Simulation summary

According to HISS, Hf_Si near the o-Hf0.5Zr0.5O2(100)/a-SiO2 interface (1.2 Å from interface 2 in a-SiO2, coordinated by 4 O) (remark: one site in one model; a metastable level in HSE06; its rebonding leaves an atom further out short of a bond; the same calculation in HSE06 missed its lab check) has a (+1/0) charge transition level above the VBM of orthorhombic Hf0.5Zr0.5O2 of 1.32 eV. According to r²SCAN, interstitial H near the interface of orthorhombic Hf0.5Zr0.5O2(100) on amorphous Al2O3 (0.1 Å into the amorphous Al2O3 from interface 1, bonded to 1 O at charge +1, bonded to 2 Al at charge -1) (remark: one site in one model; a metastable level in HSE06; the H stays a proton, with its electrons on the stack's own atoms; its depth differs with its charge; the same calculation in HSE06 missed its lab check) has a (0/-1) charge transition level above the VBM of orthorhombic Hf0.5Zr0.5O2 of 2.12 eV.